Calculations on the O atom (of those within 4 Å) whose 1s level changes most at an O vacancy holding one H (charge +1) in a-In-Ga-O (cation ratio In:Ga = 1:1) with LAK on r2SCAN geometries (remark: such values missed their lab check; a learned potential made the glass; some sites aren't minima in HSE06; some sites include a lasting rearrangement of the glass) yield a ¹⁷O C_Q magnitude (mean of the 4 sites with 2 In and 2 Ga neighbors) of 2.51 MHz, a ¹⁷O C_Q magnitude (mean of the 3 sites with 3 In and 1 Ga neighbors) of 2.45 MHz, a mean abs(C_Q) of ¹⁷O over 4 sites coordinated by 4 In of 2.10 MHz and a ¹⁷O C_Q magnitude (mean of the 3 sites with 1 In and 2 Ga neighbors) of 4.15 MHz. With HSE06 on r2SCAN geometries, we obtain for the O atom (of those within 4 Å) whose 1s level changes most at an O vacancy holding one H (charge -1; with two electrons trapped on metals) in amorphous phase of In-Ga-Zn-O with 1:1:4 cation stoichiometry (remark: such values missed their lab check; a learned potential made the glass; most sites may ionize in a larger cell; some sites include a lasting rearrangement of the glass; most sites are probably less stable than at charge +1) a mean absolute ¹⁷O NQCC (C_Q) of 22 oxygen sites of 3.31 MHz, a ¹⁷O NMR quadrupolar coupling magnitude abs(C_Q), lowest of 22 sites of 1.09 MHz, a highest absolute value of C_Q(¹⁷O) across 22 sites of 5.32 MHz, a 1σ spread in the magnitude of C_Q(¹⁷O) across 22 sites of 1.22 MHz, an average of abs(C_Q) for oxygen-17 over the 3 sites where it is bound to 1 In, 1 Ga and 2 Zn of 2.62 MHz and a ¹⁷O C_Q magnitude (mean of the 4 sites with 1 In and 3 Zn neighbors) of 2.51 MHz. Calculations on a hydroxyl's O at interstitial H (charge -1; with two electrons trapped on metals) in amorphous phase of In-Ga-Zn-O with 1:2:1 cation stoichiometry with HSE06 on r2SCAN geometries (remark: such values missed their lab check; a learned potential made the glass; some sites may ionize in a larger cell; most sites include a lasting rearrangement of the glass; most sites are probably less stable than at charge +1) yield a mean absolute ¹⁷O NQCC (C_Q) of 33 oxygen sites of 5.93 MHz, a ¹⁷O NMR quadrupolar coupling magnitude abs(C_Q), lowest of 33 sites of 3.84 MHz, a highest absolute value of C_Q(¹⁷O) across 33 sites of 8.31 MHz, a 1σ spread in the magnitude of C_Q(¹⁷O) across 33 sites of 1.07 MHz, a mean abs(C_Q) of ¹⁷O over 4 sites coordinated by 2 Ga of 7.24 MHz and a ¹⁷O C_Q magnitude (mean of the 5 sites with 1 Ga and 1 Zn neighbors) of 6.57 MHz. Calculations on the O atom (of those within 4 Å) whose 1s level changes most at an O vacancy holding one H (charge +1) in a-In-Zn-O (cation ratio In:Zn = 1:1) with DFT-r2SCAN (remark: such values missed their lab check; a learned potential made the glass; some sites aren't minima in HSE06; some sites include a lasting rearrangement of the glass) yield a ¹⁷O C_Q magnitude (mean of the 3 sites with 1 In and 3 Zn neighbors) of 2.64 MHz. With LAK on r2SCAN geometries, we obtain for a hydroxyl's O at interstitial H (charge -1; with two electrons trapped on metals) in amorphous Ga2O3 (remark: such values missed their lab check; a learned potential made the glass; some sites may ionize in a larger cell; most sites include a lasting rearrangement of the glass) a mean absolute ¹⁷O NQCC (C_Q) of 34 oxygen sites of 6.31 MHz, a ¹⁷O NMR quadrupolar coupling magnitude abs(C_Q), lowest of 34 sites of 3.99 MHz, a highest absolute value of C_Q(¹⁷O) across 34 sites of 7.88 MHz, a 1σ spread in the magnitude of C_Q(¹⁷O) across 34 sites of 1.08 MHz, a mean abs(C_Q) of ¹⁷O over 29 sites coordinated by 2 Ga of 6.40 MHz and a mean abs(C_Q) of ¹⁷O over 3 sites coordinated by 3 Ga of 5.12 MHz. Calculations on a hydroxyl's O at interstitial H (charge -1; with two electrons trapped on metals) in a-Ga-Zn-O (cation ratio Ga:Zn = 1:5) with DFT-r2SCAN (remark: such values missed their lab check; a learned potential made the glass; some sites may ionize in a larger cell; most sites include a lasting rearrangement of the glass; most sites are probably less stable than at charge +1) yield a mean absolute ¹⁷O NQCC (C_Q) of 30 oxygen sites of 5.31 MHz, a ¹⁷O NMR quadrupolar coupling magnitude abs(C_Q), lowest of 30 sites of 2.66 MHz, a highest absolute value of C_Q(¹⁷O) across 30 sites of 7.24 MHz, a 1σ spread in the magnitude of C_Q(¹⁷O) across 30 sites of 1.12 MHz, a ¹⁷O C_Q magnitude (mean of the 5 sites with 1 Ga and 1 Zn neighbors) of 5.95 MHz and a ¹⁷O C_Q magnitude (mean of the 3 sites with 1 Ga and 2 Zn neighbors) of 5.44 MHz. Calculations on the O atom (of those within 4 Å) whose 1s level changes most at an O vacancy (charge +2) in amorphous phase of In-Ga-Zn-O with 2:1:2 cation stoichiometry with LAK on r2SCAN geometries (remark: such values missed their lab check; a learned potential made the glass; some sites include a lasting rearrangement of the glass) yield a ¹⁷O C_Q magnitude (mean of the 3 sites with 2 In and 2 Zn neighbors) of 2.80 MHz, a ¹⁷O C_Q magnitude (mean of the 3 sites with 3 In and 1 Zn neighbors) of 1.92 MHz and an average of abs(C_Q) for oxygen-17 over the 4 sites where it is bound to 1 In, 1 Ga and 1 Zn of 4.81 MHz. Calculations on the O atom (of those within 4 Å) whose 1s level changes most at interstitial H (charge -1) in amorphous In-Ga-Zn oxide (In:Ga:Zn = 5:1:6) with HSE06 on r2SCAN geometries (remark: such values missed their lab check; a learned potential made the glass; some sites include a lasting rearrangement of the glass; most sites probably have a lower form) yield a mean absolute ¹⁷O NQCC (C_Q) of 28 oxygen sites of 3.34 MHz, a ¹⁷O NMR quadrupolar coupling magnitude abs(C_Q), lowest of 28 sites of 1.14 MHz, a highest absolute value of C_Q(¹⁷O) across 28 sites of 5.81 MHz, a 1σ spread in the magnitude of C_Q(¹⁷O) across 28 sites of 1.22 MHz and a ¹⁷O C_Q magnitude (mean of the 5 sites with 1 In and 3 Zn neighbors) of 2.75 MHz. Calculations on the O atom (of those within 4 Å) whose 1s level changes most at an O vacancy (charge +2) in amorphous In-Ga-Zn oxide (In:Ga:Zn = 4:1:1) with HSE06 on r2SCAN geometries (remark: such values missed their lab check; a learned potential made the glass; some sites include a lasting rearrangement of the glass) yield a mean abs(C_Q) of ¹⁷O over 5 sites coordinated by 3 In of 5.41 MHz, a mean abs(C_Q) of ¹⁷O over 6 sites coordinated by 4 In of 2.22 MHz and an average of abs(C_Q) for oxygen-17 over the 4 sites where it is bound to 1 In, 1 Ga and 1 Zn of 5.19 MHz. With HSE06 on r2SCAN geometries, we obtain for the O atom (of those within 4 Å) whose 1s level changes most at interstitial H (charge -1) in amorphous InGaZnO4 (remark: such values missed their lab check; a learned potential made the glass; some sites aren't minima in HSE06; some sites include a lasting rearrangement of the glass; most sites probably have a lower form) a mean absolute ¹⁷O NQCC (C_Q) of 66 oxygen sites of 3.77 MHz, a ¹⁷O NMR quadrupolar coupling magnitude abs(C_Q), lowest of 66 sites of 1.21 MHz, a highest absolute value of C_Q(¹⁷O) across 66 sites of 6.31 MHz, a 1σ spread in the magnitude of C_Q(¹⁷O) across 66 sites of 1.40 MHz and a ¹⁷O C_Q magnitude (mean of the 4 sites with 2 Ga and 1 Zn neighbors) of 5.25 MHz.